formula  space group  case  method  remark  result
sphalerite-structure AlN:B (16.7 at.% of cations)  -  fully relaxed, single Al40B8N48 SQS  r2SCAN+rVV10  not checked against measurements  total energy difference with respect to the wurtzite phase 67.5 meV per formula unit
Al2O3 (amorphous)  -  reaction Al-O + CH3OH → Al-OCH3 + H-O of one molecule with one Al-O bond, one bond selected for low product energy, r = 1.72 Å, CN(attacked Al) = 4 O, CN(leaving O) = 3 Al, angles to the bond at the leaving atom 127° and 148°  r2SCAN+rVV10  a learned potential made the glass  calculated Eg(Γ) before the molecule arrives 4.31 eV
polar o-HfO2 with 6.25% of the cations replaced by Ti  -  Hf30Ti2O64 SQS (one configuration), (111) film, in-plane strain 0% biaxial, single domain, long axis labelled 1, polarization axis labelled 3 with its sense taken from the fluorite parent  DFT-LDA  not checked against measurements  stiffness tensor element c11 417 GPa; stiffness tensor element c22 414 GPa; stiffness tensor element c33 399 GPa; stiffness tensor element c23 137 GPa; stiffness tensor element c13 127 GPa; stiffness tensor element c12 165 GPa
underdense amorphous InGaZnO4 of density 5.24 g/cm³  -  O atom (bonded to 1 In, 1 Ga and 1 Zn; 3.33 Å from the defect) at interstitial H (charge -1; as H on metal; nearest metals Ga at 1.6 Å, Zn at 3.1 Å, Zn at 3.2 Å, Ga at 3.2 Å and Zn at 3.3 Å)  LAK on r2SCAN geometries  such values missed their lab check; a learned potential made the glass; usually not the lowest form at this charge  oxygen-17 quadrupolar coupling C_Q 4.02 MHz
amorphous MoO3 with 4.1 OH per nm² (a model of molybdenum's native oxide)  -  reaction Mo(cht)(CO)3 → Mo(cht)(CO)2* + CO (Mo(cht)(CO)3 = tricarbonyl(cycloheptatriene)molybdenum), 1.46 nm² cell  rev-vdW-DF2//r2SCAN+rVV10  r2SCAN+rVV10 missed its lab check on barriers; an electron probably moves on adsorption; from a constrained structure, not a true saddle; one patch of a glass that a learned potential made  energy barrier with respect to the adsorbed state 0.41 eV
amorphous AlF3  -  reaction Al* + 3 F* + Hacac(g) → Al vacancy + AlF2(acac)(g) + HF(g) at a top Al atom (originally bonded to 5 F), 1.39 nm² cell  ωB97M-V//r2SCAN+rVV10  r2SCAN+rVV10 missed its lab check on which materials etch; one site of one small amorphous model  ΔE_rxn per atom removed (overall reaction) 2.99 eV
reaction Ru(Me-amd)2* → Ru(CH3NC(CH3)NCH2)(Me-amd)* + H* on Al-terminated RuAl(100)  -  Me-amd: N,N'-dimethylacetamidinate  r2SCAN+rVV10//rev-vdW-DF2  this method puts whole depositions too far uphill  reaction energy for separately adsorbed reactants and products 0.15 eV
the gas-phase dissociative electron attachment e⁻ + SiMe3(vinyl) → SiMe2(vinyl) + CH3⁻  -  -  r2SCAN-D4//ωB97X-D3(BJ)  not checked against measurements  thermochemical threshold Eth(0 K) 3.63 eV
an extra Cl atom in amorphous TaN  -  mean over cells  r²SCAN  not checked against measurements; an unconverged hop may be higher; a most stable site has a host atom moved to another place, and a lower one may have been missed; the glass itself settled at a site, which makes this unsure; the glass itself settled at a saddle, which makes this unsure; leaves out a cell with no converged saddle; a learned potential made the glass  zero-point correction to the activation energy of diffusion 0.00 eV
V_O with added H near the a-SiO2/a-InGaZnO4 interface  -  in the amorphous InGaZnO4, 6.3 Å away from interface 2  HISS  one site in one model; shallow levels aren't counted; the passivant doesn't stay bonded at the defect  thermodynamically stable charge state with EF at the valence band maximum of amorphous InGaZnO4 3 e; thermodynamically stable charge state for EF at the a-InGaZnO4 CBM 1 e
gaseous WFCl2⁺  -  triplet, cation of: dichlorofluorotungsten  r2SCAN-D4//ωB97X-D3(BJ)  the singlet is spin-contaminated, so the true gap may differ much; a ground state's spin is unsure  singlet energy relative to the triplet (without ZPE) 0.05 eV
β-Si3N4(0001) with 6.0 × 10^14 cm⁻² NH2 and 6.0 × 10^14 cm⁻² NH  -  etch step (*N)2(*NH)Si(NH2) + HF(g) → (*N)2SiF(NH2)···*NH2 (HF adding across the Si-N back bond (to *NH)), in-plane supercell area: 1.50 nm2  r2SCAN+rVV10  -  length of the Si–F bond formed in the reaction, in the product geometry 1.75 Å; length of the N–H bond formed in the reaction, in the product geometry 1.04 Å
the reaction AlClF* → AlF* + Cl* on Al-terminated Al3Ta(110)  -  -  RPBE//rev-vdW-DF2  this method puts whole depositions too far uphill  reaction energy for separately adsorbed reactants and products 0.45 eV
excess Ga atom in non-crystalline In2O3  -  in charge state +3, EF = (E_VBM + E_CBM)/2, averaged over the most favourable site per cell  r²SCAN  not checked against measurements; a learned potential made the glass  E_sol (ref. bulk Ga) -4.49 eV; solution energy relative to an isolated Ga atom -7.33 eV
polar o-Hf0.25Zr0.75O2 with 3.12% of the cations replaced by Ce  -  stress-free, one Zr24Hf7CeO64 SQS, homogeneous ferroelectric reversal, oxygen shifting across the cation planes via the Pbcm phase  r2SCAN+rVV10  -  transition-state cell volume normalized per cation site 33.10 Å3; calculated energy gap (at the transition state) 2.5 eV
a Si dangling bond (backed by three C) near the interface of SiO2 on the polar faces of 4H-SiC (model 2)  -  0.7 Å into the 4H-SiC from interface 1, the Si face, (0001), of 4H-SiC against SiO2, total charge 0, reaction: Si• + H2 → Si-H + H  HSE  one path at one site in one model; this method missed its lab check  energy of the initial state with respect to the neutral dangling bond plus free H2 0.55 eV; TS energy referenced to the separated reactants, neutral dangling bond and gas-phase H2 1.16 eV; formation energy of the final state from the neutral dangling bond and gas-phase H2 1.12 eV; reaction energy at infinite separation of reactants and products 0.79 eV
amorphous In-Ga-Zn oxide (In:Ga:Zn = 2:1:1)  -  In atom (bonded to 5 O; 2.98 Å from the defect) at interstitial H (charge +1; as a hydroxyl; nearest metals In at 2.6 Å, In at 2.8 Å, In at 2.8 Å, In at 3.0 Å and Ga at 3.1 Å)  r²SCAN  not checked against measurements; a learned potential made the glass; without the cell's charged background, about 0.2 eV higher per unit of positive charge; with the core hole its sign may differ  initial-state ΔBE(In 1s) vs. the In mean in the defect-free film 0.28 eV; ΔEB(In 1s, initial state) with respect to the same site in the defect-free cell 0.05 eV
amorphous SiO2 with a surface Si-CH3 density of 4.1 nm⁻²  -  F atom (bonded to Hf; F-Hf 1.90 Å; one of 2 alike) of intact adsorbed HfF4, coverage = 0.69/nm2  r2SCAN on r2SCAN+rVV10 geometries  one small patch, and a learned potential made the glass  net Bader charge of the fluorine atom in the ground state -0.69 e; F Bader charge (core-hole state, incl. hole charge) 0.06 e; Bader electrons gained by the adsorbate upon core-hole creation (overestimates the charge transfer) 0.10; spread of the F 1s initial-state shifts across like atoms (highest minus lowest) 0.26 eV
w-Al0.67Sc0.33N:La with La at 8.33% of cation sites  -  fully relaxed, single Al28Sc16La4N48 SQS  HSE  -  static dielectric constant perpendicular to c at fixed strain 10.89; ε33^S (static) 14.72
bare cubic TaN(100), distorted  -  C atom (bonded to H, 2 C and Hf; one of 5 alike) of intact adsorbed HfCp(NMe2)3, coverage 0.65 per nm²  r2SCAN+rVV10  the thin slab distorts; the surface is metastable, as it has a lower form; a bond of the surface opens  C–H bond length 1.08 Å; smallest bond length d(C–C) 1.40 Å; longest C–C bond length 1.41 Å; C–Hf bond length 2.70 Å; height above the topmost non-hydrogen atom of the adsorbate-free surface 4.6 Å
CaPdIn2 intermetallic  Cmcm  r2SCAN-optimized geometry with lattice parameters a < c < b  r2SCAN + Boltzmann transport with a constant mean free path  this method missed its lab check; the bands' parts of the mean Hall coefficient nearly cancel, so unequal scattering could change even its sign  Hall carrier density at 295 K from the absolute value of the average Hall coefficient 7.55 ×10²² cm⁻³; carrier Hall mobility normalised to a mean free path of 1 nm at 295 K 0.525 cm²/Vs
4H-SiC  P63mc  As on Si's site next to a vacancy of C, on the hexagonal site of C and the hexagonal site of Si, net spin 0 μB at charge +1 and 1 μB at charge 0  HSE  -  charge-state transition level (+/0) referenced to the VBM 2.04 eV; charge-state transition level (+/0) under the CBM 1.10 eV
dissociation of gaseous HfF4(OH2) into HfF4 and H2O  -  -  ωB97M-V//ωB97X-D3(BJ)  not checked against measurements  bond dissociation energy at 0 K 0.75 eV
gas-phase reaction Cr(mmp)3 → Cr(mmp)2 + mmp  -  mmp: 1-methoxy-2-methyl-2-propoxo  a collision-limit estimate on PBE0-D3(BJ)  not checked against measurements  upper-bound log10 k(p→∞) at 200 °C, with k in s⁻¹ -10.2; upper-bound log10 k(p→∞) at 300 °C, with k in s⁻¹ -4.6; upper-bound log10 k(p→∞) at 400 °C, with k in s⁻¹ -0.6
the aqueous cleavage of the Ge-Si bond of Ge(SiH3)(OH)2-SiH3 (a cluster model of SiGe) by water (helped by NH3)  -  3 further explicit waters, etchant at 1 mol/L, associative path  B3LYP-D4/C-PCM  this method missed its lab check; ωB97M-V's barriers for Ge and SiGe are far above those from measured etch rates  ΔG at 25 °C from the lower to the upper of the two points defining the ωB97M-V barrier 110.2 kJ/mol
the reaction CH3C(CH2)CHC(CH3)CH2O* → dmpd* + O* on Ru(0001)  -  dmpd: 2,4-dimethylpentadienyl  optB88-vdW//rev-vdW-DF2  the same calculation in rev-vdW-DF2 missed its lab check  reaction barrier measured from the adsorbed reactant 0.67 eV
ScRh3  Pm-3m  -  r²SCAN  not checked against measurements  contribution of open sheets to the total Fermi surface area 43 %; closed hole pockets, proportion of FS area 42 %; contribution of closed electron sheets to the total Fermi surface area 15 %
amorphous In-Zn oxide (In:Zn = 5:1)  -  In atom (bonded to 5 O at 2.02 to 2.29 Å), defect-free, quenched sample 2  r2SCAN with semicore states  such values missed their lab check, which had only other elements; a learned potential made the glass  C_Q(¹¹⁵In) -441 MHz
pristine W(110)  -  reaction [C2H5O]* + Hf(MeCp)2Me(OMe) → Me* + [C2H5O]Hf(MeCp)2(OMe) (Hf(MeCp)2Me(OMe) = methoxo(methyl)bis(methylcyclopentadienyl)hafnium) at a full inhibitor layer of ethanol (bound by EtOH → C2H5O* + ½ H2; 6.7 per nm²), less one molecule per cell,, supercell area 1.48 nm², p_gas = 10 Pa  transition-state theory on optB88-vdW//r2SCAN+rVV10  not checked against measurements; a higher saddle may lie on the way; an inhibitor lifts off the surface, over an unknown barrier; from a constrained structure, not a true saddle; includes a rearrangement of the surface; the reference layer relaxed to a lower form; the top may be a constrained point on the way into the layer; with estimated vibrations  log10 of the site-normalized net reaction rate in s⁻¹ at 150 °C, with competing channels neglected -25.7; log10 of the site-normalized net reaction rate in s⁻¹ at 250 °C, with competing channels neglected -21.8; log10 of the site-normalized net reaction rate in s⁻¹ at 350 °C, with competing channels neglected -19.1
the Σ9 (114)[1-10] symmetric tilt grain boundary in diamond-cubic Si  -  -  r²SCAN  a lower structure may exist; may depend on the cell's size  largest interstitial void radius, measured to the nearest nucleus 2.93 Å
Σ15 (5-12)[11-2] symmetric tilt grain boundary in fluorite NiSi2  -  -  PBEsol + Landauer transport  the same calculation in r2SCAN missed its lab check on pure metals' clean boundaries  area-normalized resistance 2.97 fΩ m²; average reflection probability R 63.0 %; Landauer conductance divided by cross-sectional area 0.2126 ×10¹⁵ S/m²
YZn3 intermetallic  Pnma  r2SCAN-optimized geometry with lattice parameters b < a < c  r2SCAN + Boltzmann transport with a constant mean free path  not checked against measurements  three-axis average of the transverse orbital MR at a field-mean free path product of 100 T nm 2.3 %; three-axis average of the transverse orbital MR at a field-mean free path product of 1000 T nm 52 %; orbital LMR at B × MFP = 100 T nm (mean of three axes) 0.78 %; orbital LMR at B × MFP = 1000 T nm (mean of three axes) 14 %